First-principles data

Calculations on the (110) surface of Ir2CoZn (P4mm) (3.8 Å film) with r2SCAN (remark: doubtful) yield a work function φ of 4.89 eV.
Calculations on a thin film exposing the (110) face of Ti4MnIr intermetallic (slab thickness of about 8 Å) with PBEsol yield a work function φ of 4.27 eV.
Calculations on a (100)-oriented surface of IrAlO4 (iridium aluminum oxide) (Cmmm) (d_slab = 12.4 Å) with HSE06 yield a work function φ of 7.90 eV.
With r2SCAN, we obtain for a (001)-oriented surface of VMo2 intermetallic (I4/mmm) (d_slab = 18.4 Å) a work function φ of 3.93 eV.